DFT results

crystal	symmetry	case	experiment	functional	remark	result
CuGa2Te4	I-42m	neutral Cu monovacancy (V_Cu), Cu-rich	-	r2SCAN+rVV10	-	defect formation energy 0.81 eV
Pd7Ti3 (310)	C2/m	-	-	r2SCAN	-	γ_surf 1.88 J/m²
S5Zr (041)	Cmcm	-	-	r2SCAN+D4	perhaps lowered by a distortion	γ_surf 0.23 J/m²
BeMo	Cmcm	-	-	r2SCAN	-	magnetic moment 0.00 μB per atom
B18CoW5	P3m1	-	-	r2SCAN	-	compression modulus 281 GPa
2H-molybdenum disulfide	-	-	density = 4900 kg/m³ (hexagonal, natural molybdenite), cohesive energy = 5.18 eV per atom	r2SCAN+rVV10	-	ρ_calc 4.86 g/cc; energy relative to competing phases 5 meV per atom; atomisation energy per atom 5.04 eV per atom
AuIr17La27 (01-1)	P1	-	-	r2SCAN	-	γ_surf 0.76 J/m²
LiMg	Imma	-	-	r2SCAN+rVV10	-	elongation of the equilibrium morphology 1.02; flatness of the Wulff polyhedron 1.01; mean surface energy of the equilibrium morphology 0.75 J/m²; nanoparticle formation energy (size 5 nm) 0.068 eV per atom; ECS sphericity 0.95
Mg2Ag5Sn	Pbam	(041) surface	-	r2SCAN	-	workfunction 4.25 eV
LiIr4Al3	I4/mmm	-	-	r2SCAN, from the Fermi surface	-	direction-averaged plasma frequency 7.23 eV
BaMg8Zn4 (110)	I4/mmm	-	-	r2SCAN	on the BaZn2 side of (110), C next to Ba, H to Ba and Mg	r2SCAN E_act for CH4_ads dissociation 1.72 eV; activation barrier Ea for dissociative adsorption of CH4(g) calculated with the r2SCAN functional 1.582 eV; r2SCAN final-state (FS) energy of CH4 split into neighbouring adsorbates 0.80 eV; transition-state (TS) energy for CH4 splitting at the r2SCAN level 1.58 eV
hafnium germanate	I41/amd	-	-	DD-RSH-CAM with spin-orbit coupling	-	computed VBM–CBM gap 7.68 eV